First-principles data

When a Cl atom (bonded to Al; one of 3 alike) of intact adsorbed AlCl3 on fluorinated MgO(111), with 13.1 bridging F per nm² (coverage 1.09 per nm²) is calculated with r2SCAN ΔSCF on r2SCAN+rVV10 geometries (remark: its lab check passed, but had no case like this), the core-level Cl 2p3/2 binding energy (from the vacuum level of the adsorbate-free surface, calibrated to one measured line) is 204.40 eV. When gaseous NiHBr (name: bromohydridonickel) is calculated with ωB97M-V//ωB97X-D3(BJ), the ground-state spin multiplicity is 3. We ran r2SCAN+rVV10 on a free-standing (111) film of 2 cation layers cut from polar orthorhombic (Pca21) HfO2 (polar axis c, 1×2 cell, with 1 × (O²⁻ added on the positive face and O²⁻ taken off on the negative face) per 90 Å² cell, faces named by its polarization as cut) (remark: not checked against measurements; the film left that phase as it relaxed, and what it became depends on the search) and found that its mean bond length of O bound to 2 cations (at the polarization's positive face) is 1.98 Å, its mean Bader charge of O bound to 2 cations (at the polarization's positive face) is -1.24 e, its mean bond length of O bound to 3 cations (at the polarization's positive face) is 2.13 Å, its mean Bader charge of O bound to 3 cations (at the polarization's positive face) is -1.31 e, its mean bond length of O bound to 4 cations (at the polarization's positive face) is 2.19 Å and its mean Bader charge of O bound to 4 cations (at the polarization's positive face) is -1.35 e. When a substitutional B impurity at a lattice site 5.2 Å beneath the (110) surface of Rh (B displaced from the lattice site after relaxation) is calculated with BEEF-vdW on rescaled rev-vdW-DF2 geometries (remark: the same calculation in rev-vdW-DF2 missed its lab check on pure metals), the substitution energy (B taken from gaseous BH3 minus 3/2 H2, Rh returned to solid Rh) is 0.05 eV. We ran DFT-PBEsol on GaN (wurtzite), Zn content 4.17% and Sn content 4.17% of cation sites (no applied stress, one SQS realization with cell contents Ga$_{44}$Zn$_2$Sn$_2$N$_{48}$, uniformly poled (one domain)) (remark: the same calculation in r2SCAN+rVV10 missed its lab check) and found that its piezoelectric constant d33 is 2.9 pm/V, its piezoelectric constant d31 is -1.6 pm/V, its piezoelectric constant d15 is -3.5 pm/V and its piezoelectric constant d33,f of a clamped film (along c) is 2.15 pm/V. When an N atom (bonded to 2 C and Hf, and to Ru of the surface; one of 3 alike) of intact adsorbed Hf(NMe2)4 on clean Ru(0001) surface (adsorbate coverage of 0.99 per nm²) is calculated with PBEsol ΔSCF on r2SCAN+rVV10 geometries (remark: its lab check passed, but had no case like this), the core-level N 1s binding energy (from the Fermi level, calibrated to one measured line) is 398.82 eV. When gaseous AlF(NH2) (name: amidofluoroaluminium) is calculated with binary-encounter-Bethe (BEB) theory on Hartree-Fock orbitals with an ωB97M-V threshold (remark: not checked against measurements), the total electron-impact ionization cross section at 10 eV is 0.237 Å², the total electron-impact ionization cross section at 12 eV is 0.601 Å², the total electron-impact ionization cross section at 15 eV is 1.21 Å², the total electron-impact ionization cross section at 20 eV is 2.37 Å², the total electron-impact ionization cross section at 30 eV is 4.22 Å² and the total electron-impact ionization cross section at 50 eV is 5.76 Å². We ran r2SCAN-D4//ωB97X-D3(BJ) on dissociative ionization of gaseous Mo(O$_2$CH)$_2$ by electron impact to give Mo(O$_2$CH), rearranged O$_2$CH⁺ and 2 outgoing electrons (remark: not checked against measurements) and found that its thermochemical threshold energy at 0 K is 12.91 eV. We ran LAK on r2SCAN geometries on P-4m2 Si$_3$Ge doped with 1.5×10²¹ cm⁻³ C (12.5% of the Ge sites) (ordered alloy, periodically repeated neutral dopants, lattice constants fixed at the undoped r2SCAN values, no SOC) (remark: not checked against measurements) and found that its shift of the valence band edge on doping (aligned at the host's cores) is -0.022 eV, its spectral weight kept by the valence band edge is 91 %, its share of the valence band edge on C is 2.3 %, its shift of the conduction band edge on doping (aligned at the host's cores) is -0.028 eV, its spectral weight kept by the conduction band edge is 90 % and its share of the conduction band edge on C is 5.5 %. When Rh on Hf's site in HfZrO4 (Pc) (an ordered alloy, in its lowest form at each charge) is calculated with DFT-HSE06 (remark: the supercell may bias an open shell's anisotropy; not checked against measurements), the transition level above the valence band top at a hydrostatic volume change of -1.5% (+1/0) is 1.069 eV, the transition level above the valence band top at a hydrostatic volume change of +1.5% (+1/0) is 1.141 eV, the transition level above the valence band top at -2% biaxial strain in the (001) plane (+1/0) is 1.055 eV, the transition level above the valence band top at +2% biaxial strain in the (001) plane (+1/0) is 1.186 eV, the transition level above the valence band top at -1% strain under uniaxial stress along [100] (+1/0) is 1.044 eV and the transition level above the valence band top at +1% strain under uniaxial stress along [100] (+1/0) is 1.155 eV. When an O atom (bonded to 1 In and 2 Ga at 1.82 to 2.10 Å) in amorphous InGaO_x (In/Ga = 1/1) (defect-free, melt-quenched sample 4) is calculated with r2SCAN with semicore states (remark: such values missed their lab check; a learned potential made the glass), the quadrupole coupling C_Q of ¹⁷O is 5.72 MHz. When cyclo[CH$_2$CH$_2$CH$_2$CH$_2$CH$_2$CH$_2$CHCH]* → cyclo[CH$_2$CH$_2$CH$_2$CHCH$_2$CH$_2$CHCH]* + H* on Ir(211) is calculated with optB88-vdW//rev-vdW-DF2 (remark: the same calculation in rev-vdW-DF2 missed its lab check), the activation barrier from the adsorbed reactant is 0.71 eV and the energy of the transition state relative to the gas-phase reactant is -1.62 eV. When S-for-W substitution at the CSL interface of tetragonal WSi$_2$(110) and TiN(111) (N-terminated) (one solute atom per 0.71 nm², with TiN strained 1.2% and 0.4% to fit a 4:9 surface-cell match at 0.2° rotation) is calculated with RPBE (remark: not checked against measurements; an idealized interface, with no sites tried inside the TiN; the solute relaxes over 1 Å off that site), the segregation energy from a substitutional site in bulk WSi2 (negative if bound) (most stable site) is -3.93 eV. When Sc-doped wurtzite GaN with Sc on 33.3% of cation sites (no applied stress, one SQS realization with cell contents Ga$_{32}$Sc$_{16}$N$_{48}$) is calculated with DFT-HSE06 (remark: not checked against measurements), the longitudinal sound speed along c at open circuit is 7.20 km/s. We ran r2SCAN with HSE06 band edges on S replacing F in rutile magnesium difluoride (P4$_2$/mnm) (remark: such peaks were too low in GaN; this method missed its lab check on levels) and found that its emission peak if radiative (hole capture at charge -1) is 3.66 eV. When the gas-phase dissociative ionization e⁻ + PH2(OSiMe3) → PH2 + OSiMe3⁺ (rearranged) + 2 e⁻ is calculated with ωB97M-V//ωB97X-D3(BJ) (remark: not checked against measurements), the thermochemical threshold energy at 0 K is 9.94 eV. When a single Mo adatom on Si0.5Ge0.5(100)-(2×1), with one H on each dimer atom (surface reactions not excluded) is calculated with DFT-PBEsol (remark: the same calculation in r2SCAN+rVV10 missed its lab check; an atom lies within the surface; it reacts with the surface, and a lower structure may well be missing), the binding energy against the free atom (positive if bound) is 3.78 eV. We ran DFT-HSE06 on interstitial Ta in rutile TiO2 (P42/mnm) (remark: a lower state may be missing; a less sure level; an unsure finite-size correction; the guest may have taken a host atom's site; this method missed its lab check on levels) and found that its emission width at 300 K (hole capture at charge +4) is 0.65 eV. We ran PBEsol ΔSCF on HSE06 geometries on a Si atom (bonded to 1 H at 1.49 Å, 1 O at 1.62 Å and 2 Si at 2.30 to 2.32 Å; bonded to the added H; 2.6 Å into the Si from the interface) at a regular Si-Si bond with added 2 H (charge 0; 0.6 Å into the Si from the interface) in a stack of SiO2 on Si(001) (model 3) (remark: atoms' shifts narrowly missed their lab check; one small model of the interface; atoms move off their sites; a lower structure may be missing; the frozen core made Si's shifts 12% too large in test molecules) and found that its core-level Si 2p binding-energy shift (relative to the same atom without the defect) is 0.22 eV, its initial-state part of the Si 2p shift (relative to the same atom without the defect) is 0.03 eV and its final-state (screening) part of the Si 2p shift (relative to the same atom without the defect) is 0.19 eV. We ran HSE06-D3(BJ)//r2SCAN+rVV10 on the reaction SiHCl3(g) → SiCl3* + H* (dissociative adsorption) at the two atoms of one dimer (bare Ge and bare Ge) on 2×1 reconstruction of the clean Ge(001) surface (slab model with a 2.56 nm² lateral cell) (remark: r2SCAN+rVV10 missed its lab check on barriers) and found that its activation barrier (from the adsorbed state) is 0.68 eV, its transition-state energy (relative to the separated reactants) is 0.00 eV, its reverse barrier is 1.94 eV and its overall barrier (largest rise from any state to a later one) is 0.68 eV. We ran r2SCAN + a Boltzmann size-effect model on Cr3Si-type trimolybdenum silicide ((111)-oriented single crystal, current direction [10$\bar{1}$], completely diffuse boundary scattering at the surfaces) (remark: not checked against measurements; its bulk resistivity comes from a calculation that missed its lab check) and found that its square-wire resistivity at 295 K (5 nm wide) is 30.8 μΩ cm, its square-wire resistivity at 295 K (10 nm wide) is 21.7 μΩ cm and its square-wire resistivity at 295 K (20 nm wide) is 17.2 μΩ cm. When one NH3 molecule in hydrogenated amorphous silicon nitride (SiN:H) with 20% H (modelled as Si44N62H26) (at one cell's lowest site, centred 1.89 Å from the nearest atom of the undisturbed glass, closest contact H to N 1.78 Å) is calculated with PBE0-D3(BJ) on r2SCAN+rVV10 geometries (remark: not checked against measurements; the glass is a bond-switching model; for the intact gas, which may also react with the glass), the solution energy (from the free gas, negative if bound) is -1.01 eV. When gaseous HfF2Cl2 is calculated with PBE0-D3(BJ), the dipole moment is 0.11 D, the HOMO energy is -9.83 eV, the computed HOMO-LUMO gap is 8.23 eV, the zero-point energy is 16.8 kJ/mol, the standard entropy at 298 K is 364 J/(mol K) and the harmonic wavenumber of the strongest infrared band is 394 cm-1. We ran r2SCAN-D4//ωB97X-D3(BJ) on the dissociation of an isolated MoFCl$_2$ molecule into MoFCl and Cl⁻ upon capture of a free electron (remark: not checked against measurements) and found that its thermochemical threshold energy at 0 K is 0.56 eV.